Q: What does r2SCAN+D3 give for Bi₂Fe₄O₉ (Pbam, orthorhombic) (remark: D3 may have made this false; in its own antiferromagnetic order)?
A: The magnetization M is 0.00 μB per atom.

Task: estimate the DFT-r2SCAN result for CaAlSiN₃ (CASN) (Cc, monoclinic).
Answer: volume per atom 11.7 Å^3/atom